First-principles data

Ni4N (Pm-3m) | r2SCAN (remark: the magnetic order is undecided) | net magnetic moment μ: 0.17 μ_B/atom
NaPtGe (Pnma, No. 62) | r2SCAN | net magnetic moment μ: 0.00 μ_B/atom
Ca3PtV12O32 (P1) | HSE06 (remark: the magnetic order is undecided) | net magnetic moment μ: 0.08 μ_B/atom
RbNaPbO3 (C2/c, No. 15) | r2SCAN | net magnetic moment μ: 0.00 μ_B/atom
Ru2TaIn (P4/mmm, No. 123) | r2SCAN | net magnetic moment μ: 0.00 μ_B/atom
LaAg2Ga3 (P6/mmm) | r2SCAN | net magnetic moment μ: 0.00 μ_B/atom
HgZnSeS (R3m) | HSE06 | net magnetic moment μ: 0.00 μ_B/atom
MgPdAu4 (C2/m, No. 12) | r2SCAN | net magnetic moment μ: 0.00 μ_B/atom
Mn2Zn5 (C2/c, No. 15) | r2SCAN | net magnetic moment μ: 0.00 μ_B/atom
SrTeO4 (Pbcn, No. 60) | r2SCAN+rVV10 | net magnetic moment μ: 0.00 μ_B/atom
ScPuO4 (P2/c, No. 13) | r2SCAN | net magnetic moment μ: 0.50 μ_B/atom
KWSbO6 (Ima2, No. 46) | r2SCAN | net magnetic moment μ: 0.00 μ_B/atom